Calculated properties

crystal	space group	method	remark	formation energy from the elements [eV/atom]	experiment
Ga6As3PSb2	P1	GGA-PBEsol	-	-0.24	-
cristobalite silicon dioxide	P4_12_12	GGA-PBE	doubtful: it includes the strain energy of another functional's geometry	-2.81	formation enthalpy -909.5 kJ/mol (α-cristobalite, 298 K)
ZnMgCs2F6	Fm-3m	r²SCAN	doubtful: it includes the strain energy of another functional's geometry	-3.09	-
Li2NaS3	Amm2	PBE+D3(BJ)	doubtful: it includes the strain energy of another functional's geometry	-0.98	-